Computed values

According to r2SCAN, Bi₃I₂KO₄ (Amm2) has an average electron effective mass of 0.57 m₀.
According to r2SCAN, MoNbZn₄ (F4̄3m) has an interband ε2 at 0.5 eV of 50, an interband ε2 at 0.75 eV of 31, an interband ε2 at 1 eV of 30, an interband ε2 at 1.25 eV of 30, an interband ε2 at 1.5 eV of 29 and an interband ε2 at 2 eV of 27.
According to r2SCAN, Au5Sb (P4/mmm) has a volume-normalised absorption cross-section of a small spherical particle in water over 400–700 nm of 15 μm²/μm³ and a volume-normalised absorption cross-section of a small spherical particle in water over 700–1350 nm of 2.9 μm²/μm³.
At the r2SCAN+U+rVV10 level, Br₈CaFe₂Tl (P1) shows a closest Fe–Br contact distance of 2.32 Å, a closest Ca–Br contact distance of 2.82 Å and a closest Tl–Br contact distance of 3.24 Å.